Hf2Al6Si (C2/m) | DFT-r2SCAN | unscreened plasma energy of free electrons: 4.59 eV | least unscreened plasma energy over polarisations: 3.78 eV | lowest plasmon: 17.17 eV | plasmonic quality −ε1/ε2 at 633 nm: 0.11 | sunlight absorbed by an opaque piece: 35 % | daylight through a 10 nm film: 14 %
Sc2WRuC3 (Cm) | DFT-r2SCAN | unscreened plasma energy of free electrons: 2.88 eV | least unscreened plasma energy over polarisations: 2.47 eV | lowest plasmon: 12.78 eV | sunlight absorbed by an opaque piece: 48 % | daylight through a 10 nm film: 28 % | width of hyperbolic range: 0.00 eV
Ni5Al2Ge (I4/mmm) | DFT-r2SCAN | unscreened plasma energy of free electrons: 4.23 eV | least unscreened plasma energy over polarisations: 4.14 eV | lowest plasmon: 18.45 eV | plasmonic quality −ε1/ε2 at 633 nm: 0.41 | sunlight absorbed by an opaque piece: 38 % | daylight through a 10 nm film: 29 %
La3Y2Ir2 (C2/m) | DFT-r2SCAN | unscreened plasma energy of free electrons: 2.85 eV | least unscreened plasma energy over polarisations: 2.37 eV | lowest plasmon: 11.73 eV | plasmonic quality −ε1/ε2 at 633 nm: 0.24 | sunlight absorbed by an opaque piece: 42 % | daylight through a 10 nm film: 32 %
Ca3Ag2Ge4 (C2/m) | DFT-r2SCAN | unscreened plasma energy of free electrons: 3.39 eV | least unscreened plasma energy over polarisations: 2.10 eV | lowest plasmon: 13.22 eV | sunlight absorbed by an opaque piece: 53 % | daylight through a 10 nm film: 37 % | width of hyperbolic range: 0.00 eV
TlBa3I2 (Immm) | r²SCAN+rVV10 | unscreened plasma energy of free electrons: 1.97 eV | least unscreened plasma energy over polarisations: 1.16 eV | lowest plasmon: 10.01 eV | sunlight absorbed by an opaque piece: 67 % | daylight through a 10 nm film: 59 % | width of hyperbolic range: 0.00 eV
Sc4CuC2S (P-6m2) | DFT-r2SCAN | unscreened plasma energy of free electrons: 2.35 eV | least unscreened plasma energy over polarisations: 1.02 eV | lowest plasmon: 1.29 eV | width of clear window above plasmon: 0.00 eV | sunlight absorbed by an opaque piece: 57 % | daylight through a 10 nm film: 24 %
CaZn5 (P6/mmm) | DFT-r2SCAN | unscreened plasma energy of free electrons: 6.30 eV | least unscreened plasma energy over polarisations: 5.98 eV | lowest plasmon: 11.57 eV | plasmonic quality −ε1/ε2 at 633 nm: 0.01 | sunlight absorbed by an opaque piece: 32 % | daylight through a 10 nm film: 17 %
La3Ru2Au (P4/mmm) | DFT-r2SCAN | unscreened plasma energy of free electrons: 3.68 eV | lowest plasmon: 11.26 eV | sunlight absorbed by an opaque piece: 41 % | daylight through a 10 nm film: 19 % | width of hyperbolic range: 0.00 eV | mean interband ε2 from 800 to 2500 nm: 39
Hf5Ga6 (Cmmm) | DFT-r2SCAN | unscreened plasma energy of free electrons: 3.68 eV | least unscreened plasma energy over polarisations: 2.86 eV | lowest plasmon: 15.44 eV | sunlight absorbed by an opaque piece: 49 % | daylight through a 10 nm film: 30 % | width of hyperbolic range: 0.00 eV
SrRhPdGa2 (P4/nmm) | DFT-r2SCAN | unscreened plasma energy of free electrons: 4.59 eV | least unscreened plasma energy over polarisations: 3.27 eV | lowest plasmon: 12.00 eV | plasmonic quality −ε1/ε2 at 633 nm: 0.68 | sunlight absorbed by an opaque piece: 33 % | daylight through a 10 nm film: 35 %
Sr8Au3In4N5 (Immm) | DFT-r2SCAN | unscreened plasma energy of free electrons: 2.41 eV | least unscreened plasma energy over polarisations: 0.46 eV | sunlight absorbed by an opaque piece: 56 % | daylight through a 10 nm film: 33 % | width of hyperbolic range: 0.53 eV | mean interband ε2 from 800 to 2500 nm: 6.0